Calculated properties

crystal & space group & system & functional & remark & result \\
\hline
baddeleyite (ZrO$_{2}$) & - & Se replacing O, O site, CN = 3 (Zr), d$_{avg}$ = 2.09 Å, M = 0 μB (q = +4), 1 μB (q = +3), metastable at q = +4 & HISS & it has rearranged away from the named sites; one charge is never the lowest (negative U); the carrier moves to other atoms on the way, and a lower barrier may exist; such barriers missed their lab check, and real ones can be far lower & ΔE$_{b}$ for electron capture, q = +4 (classical, from potential energy curves along the configuration coordinate) 1.59 eV; E$_{b}$ (Marcus), electron capture, q = +4 0.23 eV \\
α-quartz SiO$_{2}$ & - & F interstitial defect, net magnetization 0 μB (q = +1), 1 μB (q = 0), metastable geometry for q = 0 & DD-r2SCAN & the same atoms are lower as another defect; a lower electronic state was found; such barriers missed their lab check, and real ones can be far lower & ΔE$_{b}$ for electron capture, q = +1 (classical, from potential energy curves along the configuration coordinate) 0.35 eV; E$_{b}$ (Marcus), electron capture, q = +1 0.76 eV; classical hole capture barrier at charge 0 from the configuration coordinate diagram 0.15 eV; Marcus-theory energy barrier to hole capture, initial charge 0 0.21 eV \\
corundum (Al$_{2}$O$_{3}$) & - & Mo replacing Al, total spin moment of 2 μB in the -1 charge state and 1 μB in the -2 charge state & HISS & such barriers missed their lab check, and real ones can be far lower & ΔE$_{b}$ for electron capture, q = -1 (classical, from potential energy curves along the configuration coordinate) 0.03 eV; E$_{b}$ (Marcus), electron capture, q = -1 0.03 eV \\
wurtzite AlN & P6$_{3}$mc & Cl replacing N, total spin moment of 0 μB in the 0 charge state and 1 μB in the -1 charge state & HISS & such barriers missed their lab check, and real ones can be far lower & ΔE$_{b}$ for electron capture, q = 0 (classical, from potential energy curves along the configuration coordinate) 0.00 eV; E$_{b}$ (Marcus), electron capture, q = 0 0.00 eV \\
baddeleyite-type HfO$_{2}$ & - & H interstitial defect adjacent to an O interstitial, net magnetization 0 μB (q = +1), 1 μB (q = 0), metastable geometry for q = 0 & HSE06 & a lower electronic state was found; one charge is never the lowest (negative U); from an extrapolated curve; such barriers missed their lab check, and real ones can be far lower & ΔE$_{b}$ for electron capture, q = +1 (classical, from potential energy curves along the configuration coordinate) 0.04 eV; E$_{b}$ (Marcus), electron capture, q = +1 0.00 eV \\
3C-SiC & F-43m & interstitial C, net spin 1 μB at charge +1 and 2 μB at charge 0 & r²SCAN & the spin is unsure; the carrier changes its orbital on the way; such barriers missed their lab check, and real ones can be far lower & ΔE$_{b}$ for electron capture, q = +1 (classical, from potential energy curves along the configuration coordinate) 0.00 eV; E$_{b}$ (Marcus), electron capture, q = +1 0.00 eV; Marcus-theory energy barrier to hole capture, initial charge 0 0.42 eV \\
beta-Ga$_{2}$O$_{3}$ & - & N replacing O adjacent to a Ga monovacancy, Ga site: 4-fold O coordination, mean distance 1.84 Å, O site: 3-fold Ga coordination, mean distance 1.87 Å, net moment 0 μB (q = +2) and 1 μB (q = +1) & HSE06 & one charge is never the lowest (negative U); the same atoms are lower as another defect; it has rearranged away from the named sites; the host also self-traps holes; such barriers missed their lab check, and real ones can be far lower & classical hole capture barrier at charge +1 from the configuration coordinate diagram 0.18 eV; Marcus-theory energy barrier to hole capture, initial charge +1 0.15 eV \\
zincite (ZnO) & - & Ru replacing Zn, net magnetization 4 μB (q = +2), 5 μB (q = +1), metastable geometry for q = +2 & DD-r2SCAN & a lower electronic state was found; one vibration describes it poorly; such barriers missed their lab check, and real ones can be far lower & ΔE$_{b}$ for electron capture, q = +2 (classical, from potential energy curves along the configuration coordinate) 0.00 eV; E$_{b}$ (Marcus), electron capture, q = +2 0.00 eV; classical hole capture barrier at charge +1 from the configuration coordinate diagram 0.07 eV; Marcus-theory energy barrier to hole capture, initial charge +1 0.04 eV \\